First-principles data

Formula & Space group & System & Theory & Remark & Substitution energy E_sub [eV] \\
\hline
MoCrC2 & P63/mmc & V substituting for Mo, 1 in 8 & DFT (LDA) & doubtful: it includes the strain energy of another functional's geometry & -0.40 \\
LiRh2Si2 & P4/mbm & Ge_Si defect, 1 in 12 & DFT-PBE & - & 0.67 \\
Ti4NbAl2C3 & R3m & P_C defect (site 1 of 3), 1 in 12 & SevenNet-l3i5 (machine-learned potential) & - & 0.77 \\
ordered Ta0.5Nb0.5MoP2 & Amm2 & Pb_Mo defect (site 1 of 2), 1 in 6 & DFT-PBE & doubtful: it relaxed to a cell whose proportions differ from the given one's by over 8% & 5.01 \\
Cd3Hg3Se2Te4 & P1 & I substituting for Se (site 1 of 2), 1 in 4 & r2SCAN+D3(BJ) & doubtful: it includes the strain energy of another functional's geometry & 0.52 \\
Ta6CN2 & P-31m & F_N defect, 1 in 6 & DFT-PBE & - & 2.42 \\
ordered Si0.5Ge0.5 & P2/m & Bi_Ge defect (next to 1 Ge and 3 Si), 1 in 12 & RPBE & doubtful: it includes the strain energy of another functional's geometry & 1.51 \\
ordered AlSe0.5S0.5 & - & Sb_Se defect in a sheet, 1 in 9 & DFT-PBE & - & 2.84 \\
InAlSb2 & R3m & Ge substituting for Sb (next to 3 Al and 1 In), 1 in 14 & PET-OMAD-S (machine-learned potential) & - & 0.68 \\
ullmannite-type PdSbS & P213 & Sn substituting for Sb, 1 in 8 & DFT-r2SCAN & - & -0.19 \\
Si3C & R-3m & B_C defect, 1 in 8 & DFT-PBEsol & doubtful & -0.86 \\
ScZnAlO4 & R3m & Cu_Zn defect, 1 in 4 & PET-OMat-S+D3(BJ) (machine-learned potential) & - & 2.66 \\